Simulation summary

1. *CH3N(C)CH2 + *O → *CH3N(C)CH + *OH on Ru(0001): harmonic transition-state theory on r2SCAN+rVV10//rev-vdW-DF2 (remark: the same calculation in rev-vdW-DF2 missed its lab check on barriers) log10 of the forward rate constant in s⁻¹ (200 °C, per site at unit coverages) -3.6, log10 of the forward rate constant in s⁻¹ (300 °C, per site at unit coverages) -0.7, log10 of the forward rate constant in s⁻¹ (400 °C, per site at unit coverages) 1.4, log10 of the backward rate constant in s⁻¹ (300 °C, per site at unit coverages) 4.3
2. CH2NH(ads) → CH2N(ads) + H(ads) on the Mo(110) surface: harmonic transition-state theory on rev-vdW-DF2 (remark: this method missed its lab check on barriers) log10 of the forward rate constant in s⁻¹ (200 °C) 4.0, log10 of the forward rate constant in s⁻¹ (300 °C) 5.7, log10 of the forward rate constant in s⁻¹ (400 °C) 6.8, log10 of the backward rate constant in s⁻¹ (300 °C, per site at unit coverages) -0.5, log10 of the reaction probability per collision from the gas (300 °C) 0.0
3. elementary step RhCl(CO)2* → RhCl(CO)* + CO* on Rh(111) at an B precoverage of 23.8 nm⁻², supercell area of 1.01 nm²: harmonic transition-state theory on r2SCAN+rVV10//rev-vdW-DF2 (remark: the same calculation in rev-vdW-DF2 missed its lab check on clean surfaces' barriers; the surface itself rearranges; an adsorbed state may be short-lived; it may split as it lands; the layer has a lower arrangement that the search missed; the barrier may be too high, as the path starts above the reactants' lowest state; the layer rearranges into a lower form than its reference; the slab's lower magnetic state isn't used; may be too fast, as any rise to the separated fragments isn't counted) log10 of the forward rate constant in s⁻¹ (200 °C) 3.6, log10 of the forward rate constant in s⁻¹ (300 °C) 5.2, log10 of the forward rate constant in s⁻¹ (400 °C) 6.3
4. reaction Ta(CH3O)N* → TaN* + CH3O* on N-terminated ε-TaN(10-11): harmonic transition-state theory on rev-vdW-DF2 (remark: this method missed its lab check on barriers) log10 of the forward rate constant in s⁻¹ (200 °C) -1.9, log10 of the forward rate constant in s⁻¹ (300 °C) 0.5, log10 of the forward rate constant in s⁻¹ (400 °C) 2.2, log10 of the backward rate constant in s⁻¹ (300 °C, per site at unit coverages) 2.9
5. reaction Ir(cod)(Cp)* + H* → Ir(cod)* + CpH* on Ir(211), cod: 1,5-cyclooctadiene: harmonic transition-state theory on optB88-vdW//rev-vdW-DF2 (remark: the same calculation in rev-vdW-DF2 missed its lab check on barriers; the path may rise further; only an estimate, as no saddle converged) log10 of the forward rate constant in s⁻¹ (200 °C, per site at unit coverages) 0.9, log10 of the forward rate constant in s⁻¹ (300 °C, per site at unit coverages) 3.0, log10 of the forward rate constant in s⁻¹ (400 °C, per site at unit coverages) 4.4, log10 of the backward rate constant in s⁻¹ (300 °C, per site at unit coverages) -25.0
6. *SiH4 + *Cl → *SiH3 + *HCl on W(110): harmonic transition-state theory on RPBE//rev-vdW-DF2 (remark: only an estimate, as no saddle converged) log10 of the forward rate constant in s⁻¹ (200 °C, per site at unit coverages) -7.0, log10 of the forward rate constant in s⁻¹ (300 °C, per site at unit coverages) -3.2, log10 of the forward rate constant in s⁻¹ (400 °C, per site at unit coverages) -0.6, log10 of the backward rate constant in s⁻¹ (300 °C, per site at unit coverages) 11.2
7. *SiCl2I → *SiClI + *Cl on NiSi2(111) (Si-terminated): harmonic transition-state theory on rev-vdW-DF2 (remark: this method missed its lab check on barriers) log10 of the forward rate constant in s⁻¹ (200 °C) 4.2, log10 of the forward rate constant in s⁻¹ (300 °C) 5.7, log10 of the forward rate constant in s⁻¹ (400 °C) 6.7, log10 of the backward rate constant in s⁻¹ (300 °C, per site at unit coverages) 5.0